Simulation summary

At the DFT-HSE06 level, V_O defect in amorphous In-Ga-Zn oxide, In/Ga/Zn = 2/1/3 (mean over 5 sites with 2 In + 1 Zn around the O site) (remark: a learned potential made the glass; not checked against measurements) shows a lowest single-hop vacancy migration barrier, charge +2 of 0.46 eV. At the HISS level, H at an interstitial site in amorphous In-Ga oxide (In:Ga = 1:2 at. ratio) (mean over sites) (remark: a learned potential made the glass; not checked against measurements) shows an E_m,min for one proton hop to another O, q = +1 of 0.83 eV. At the DFT-HSE06 level, one H sitting in an O vacancy of amorphous In-Zn oxide having In:Zn = 1:1 (mean over 5 sites with 1 In + 3 Zn around the site) (remark: a learned potential made the glass; not checked against measurements; in r2SCAN it would probably ionise first at some sites) shows a lowest elementary-step barrier for H leaving a metal to become a hydroxyl, charge +1 of 1.22 eV. At the DFT-HSE06 level, H_i defect in amorphous In-Ga-Zn oxide, cation ratio In:Ga:Zn = 2:1:1 (mean over sites) (remark: a learned potential made the glass; not checked against measurements; only 8 of 32 sites gave a value; in r2SCAN it would probably ionise first at some sites; a larger cell would probably lower r2SCAN's barrier at most sites) shows a lowest elementary-step barrier for H leaving a metal to become a hydroxyl, charge -1 of 1.15 eV. At the HSE06 (relaxed in HSE06) level, V_O in a-Ga-Zn-O (Ga:Zn = 2:1) (mean over sites) (remark: a learned potential made the glass; not checked against measurements) shows a lowest single-hop vacancy migration barrier, charge +2 of 0.81 eV. At the DFT-r2SCAN level, H at an interstitial site in amorphous In-Zn oxide (In:Zn = 1:5 at. ratio) (mean over sites) (remark: a learned potential made the glass; not checked against measurements) shows an E_m,min for one proton hop to another O, q = +1 of 0.63 eV. According to HSE06 (relaxed in HSE06), H at an interstitial site in amorphous Ga-Zn oxide (Ga:Zn = 1:2 at. ratio) (mean over sites) (remark: a learned potential made the glass; not checked against measurements; in r2SCAN it would probably ionise first at some sites; a larger cell would probably lower r2SCAN's barrier at some sites) has a lowest elementary-step barrier for H leaving a metal to become a hydroxyl, charge -1 of 1.33 eV. At the DFT-HSE06 level, V_O defect in amorphous In-Ga-Zn oxide, In/Ga/Zn = 1/2/1 (mean over sites) (remark: a learned potential made the glass; not checked against measurements) shows a lowest single-hop vacancy migration barrier, charge +2 of 0.59 eV. According to DFT-HSE06, an O vacancy holding two H in amorphous In-Ga-Zn oxide (In:Ga:Zn = 1:3:6) (mean over sites) (remark: a learned potential made the glass; not checked against measurements) has a minimum elementary-step reaction barrier from two metal-coordinated H to one metal-coordinated H plus a hydroxyl (defect charge 0) of 1.21 eV and a smallest activation energy for an elementary H jump between metal cations, charge state 0 of 0.80 eV. At the DFT-HSE06 level, H at an interstitial site in amorphous In-Ga oxide (In:Ga = 2:1 at. ratio) (mean over sites) (remark: a learned potential made the glass; not checked against measurements) shows an E_m,min for one proton hop to another O, q = +1 of 0.74 eV. At the DD-PBE0 level, interstitial hydrogen in low-density amorphous InGaZnO4 (5.24 g/cm³) (mean over sites) (remark: a learned potential made the glass; not checked against measurements) shows an E_m,min for one proton hop to another O, q = +1 of 0.75 eV. According to DFT-HSE06, an O vacancy occupied by a single H atom in amorphous In-Ga-Zn-O (In:Ga:Zn = 10:1:1) (mean over 5 sites with 4 In around the site) (remark: a learned potential made the glass; not checked against measurements; in r2SCAN it would probably ionise first at some sites) has a lowest elementary-step barrier for H leaving a metal to become a hydroxyl, charge +1 of 1.03 eV. At the DFT-r2SCAN level, an O vacancy holding two H in amorphous In-Zn oxide (In:Zn = 5:1) (mean over sites) (remark: a learned potential made the glass; not checked against measurements) shows a smallest activation energy for an elementary H jump between metal cations, charge state 0 of 0.71 eV. At the HISS level, a doubly H-occupied O vacancy in amorphous indium zinc oxide (In/Zn = 1/2) (mean over sites) (remark: a learned potential made the glass; not checked against measurements; a larger cell would probably lower r2SCAN's barrier at some sites) shows a minimum elementary-step reaction barrier from two metal-coordinated H to H2 (defect charge 0) of 1.51 eV and a minimum elementary-step reaction barrier from two metal-coordinated H to one metal-coordinated H plus a hydroxyl (defect charge 0) of 1.36 eV. At the DFT-HSE06 level, an O vacancy holding two H in amorphous In-Ga-Zn oxide (In:Ga:Zn = 5:1:3) (mean over sites) (remark: a learned potential made the glass; not checked against measurements; a larger cell would probably lower r2SCAN's barrier at most sites) shows a minimum elementary-step reaction barrier from two metal-coordinated H to one metal-coordinated H plus a hydroxyl (defect charge 0) of 1.37 eV and a minimum elementary-step reaction barrier from two metal-coordinated H to H2 (defect charge 0) of 1.14 eV. At the DD-PBE0 level, H_i defect in amorphous In-Ga-Zn oxide, cation ratio In:Ga:Zn = 1:1:2 (mean over sites) (remark: a learned potential made the glass; not checked against measurements; only 11 of 32 sites gave a value; in r2SCAN it would probably ionise first at some sites; a larger cell would probably lower r2SCAN's barrier at most sites) shows a lowest elementary-step barrier for H leaving a metal to become a hydroxyl, charge -1 of 1.32 eV. According to DFT-HSE06, H_i defect in amorphous In-Ga-Zn oxide, cation ratio In:Ga:Zn = 2:2:1 (mean over sites) (remark: a learned potential made the glass; not checked against measurements) has an E_m,min for one proton hop to another O, q = +1 of 0.68 eV. According to HSE06 (relaxed in HSE06), H at an interstitial site in amorphous In-Zn oxide (In:Zn = 2:1 at. ratio) (mean over sites) (remark: a learned potential made the glass; not checked against measurements) has an E_m,min for one proton hop to another O, q = +1 of 0.74 eV. At the DFT-HSE06 level, H at an interstitial site in amorphous In-Ga oxide (In:Ga = 1:1 at. ratio) (mean over 5 sites with 2 In around the hydroxyl's O) (remark: a learned potential made the glass; not checked against measurements) shows an E_m,min for one proton hop to another O, q = +1 of 0.85 eV. According to DD-PBE0, an O vacancy holding two H in amorphous In-Ga-Zn oxide (In:Ga:Zn = 2:3:1) (mean over sites) (remark: a learned potential made the glass; not checked against measurements; in r2SCAN it would probably ionise first at some sites) has a smallest activation energy for an elementary H jump between metal cations, charge state 0 of 1.05 eV. At the DFT-HSE06 level, H_i defect in amorphous In-Ga-Zn oxide, cation ratio In:Ga:Zn = 4:2:3 (mean over sites) (remark: a learned potential made the glass; not checked against measurements; in r2SCAN it would probably ionise first at some sites) shows a smallest activation energy for an elementary H jump between metal cations, charge state -1 of 0.78 eV. According to HSE06 (relaxed in HSE06), a doubly H-occupied O vacancy in amorphous gallium zinc oxide (Ga/Zn = 1/5) (mean over sites) (remark: a learned potential made the glass; not checked against measurements) has a smallest activation energy for an elementary H jump between metal cations, charge state 0 of 0.69 eV, a minimum elementary-step reaction barrier from two metal-coordinated H to one metal-coordinated H plus a hydroxyl (defect charge 0) of 1.96 eV and a minimum elementary-step reaction barrier from two metal-coordinated H to H2 (defect charge 0) of 1.88 eV. According to DFT-HSE06, an O vacancy holding two H in amorphous In-Ga-Zn oxide (In:Ga:Zn = 2:1:2) (mean over sites) (remark: a learned potential made the glass; not checked against measurements; a larger cell would probably lower r2SCAN's barrier at some sites) has a minimum elementary-step reaction barrier from two metal-coordinated H to one metal-coordinated H plus a hydroxyl (defect charge 0) of 1.26 eV and a minimum elementary-step reaction barrier from two metal-coordinated H to H2 (defect charge 0) of 1.59 eV. According to DD-PBE0, V_O containing one H in a-In2O3 (mean over sites) (remark: a learned potential made the glass; not checked against measurements; in r2SCAN it would probably ionise first at most sites) has a smallest activation energy for an elementary H jump between metal cations, charge state +1 of 1.77 eV.